When the aqueous cleavage of the Si-As bond of SiF3-AsH2 (a cluster model of arsenic-doped silicon) by HF (3 further explicit waters, etchant at 1 mol/L, associative path) is calculated with LC-ωPBE-D3(BJ)/SMD//B3LYP-D4 (remark: this method missed its lab check; in ωB97M-V/SMD it lies below a neighboring minimum, so is no barrier from that side), the Gibbs free energy of the first transition state (Si-F bond formation and H transfer) relative to the separated reactants at 25 °C is 34.5 kJ mol⁻¹. When the gas-phase protolysis Ti(CH3O)Br3 + CH3OH → Ti(CH3O)2Br2 + HBr is calculated with ωB97X-D3(BJ), the first reactant's reacting Ti–Br bond length is 2.33 angstrom, the Ti-Br Mayer BO (reacting bond, reactant 1) is 1.12, the atomic charge of Ti in the first reactant from Hirshfeld population analysis is 0.40 e, the internuclear distance of the reacting H–O bond in the second reactant is 0.96 angstrom and the Mayer bond index for the H-O bond that reacts in the second reactant is 0.98.